{"compound": "the reaction Ru(acac)2(CO)2* → Ru(CH3C(O)CHC(CH2)O)(acac)(CO)2* + H* on Ru(10-15) precovered with 5.9 Si per nm²", "system": "1.69 nm² cell, acac: acetylacetonate", "method": "rev-vdW-DF2", "C–H distance in the transition state, breaking bond [Å]": 1.50, "TS imaginary mode frequency with a frozen slab (absolute value) [cm⁻¹]": 668, "net Bader charge of the adsorbate at the transition state [e]": -1.28, "ZPVE correction to the forward barrier height [eV]": -0.17}
{"compound": "the reaction CH2CCHC* → CHCCHC* + H* on Ir(100)", "method": "rev-vdW-DF2", "C–H distance in the transition state, breaking bond [Å]": 1.46, "TS imaginary mode frequency with a frozen slab (absolute value) [cm⁻¹]": 712, "net Bader charge of the adsorbate at the transition state [e]": -0.60, "ZPVE correction to the forward barrier height [eV]": -0.11}
{"compound": "reaction Rh(acac)(cod)* → Rh(cyclo[CH2CH2CHCHCH2CHCHCH])(acac)* + H* on Rh(111) precovered with 5.1 O per nm²", "system": "1.57 nm² cell, acac: acetylacetonate, cod: 1,5-cyclooctadiene", "method": "rev-vdW-DF2", "C–H distance in the transition state, breaking bond [Å]": 1.59, "TS imaginary mode frequency with a frozen slab (absolute value) [cm⁻¹]": 791, "net Bader charge of the adsorbate at the transition state [e]": -0.18, "ZPVE correction to the forward barrier height [eV]": -0.20}
{"compound": "surface reaction Mo(CH2CHCHCH2)3(ads) + O(ads) → Mo(CH2CHCHCH2)2(CH2CHCCH2)(ads) + OH(ads) on Mo(110)", "method": "rev-vdW-DF2", "remark": "the barrier may be far too high, as the path may not begin at the reactant's lowest pose", "C–H distance in the transition state, breaking bond [Å]": 1.53, "hydrogen-oxygen distance in the activated complex (bond being formed) [Å]": 1.17, "TS imaginary mode frequency with a frozen slab (absolute value) [cm⁻¹]": 1090, "net Bader charge of the adsorbate at the transition state [e]": -3.66, "ZPVE correction to the forward barrier height [eV]": -0.12}
{"compound": "reaction Ni(iPr-amd)2* → Ni(CH3CH(CH3)NC(CH2)NCH(CH3)CH3)(iPr-amd)* + H* on Ni/Si-terminated NiSi(111) precovered with 3.9 CH3 per nm²", "system": "1.54 nm² cell, iPr-amd: N,N'-diisopropylacetamidinate", "method": "rev-vdW-DF2", "remark": "the surface itself rearranges; the layer rearranges into a higher form than its reference, and a lower one may exist", "C–H distance in the transition state, breaking bond [Å]": 1.77, "TS imaginary mode frequency with a frozen slab (absolute value) [cm⁻¹]": 643, "net Bader charge of the adsorbate at the transition state [e]": -1.93, "ZPVE correction to the forward barrier height [eV]": -0.08}